First-principles data

- RbSbTe₂ [I4̄m2]: r²SCAN+rVV10 net magnetization 0.00 Bohr magnetons per atom
- W₅Nb₄Ta₁₂NaSe₂ [P4/mmm]: r2SCAN bulk modulus B0 159 GPa
- Bi₂AuPd₃Sb₆ [R3̄], (32̄1̄2) facet: r2SCAN surface energy per unit area 0.70 J/m^2
- TiMgN₂ [Pmc2₁]: HSE06 theoretical lowest direct bandgap 2.28 eV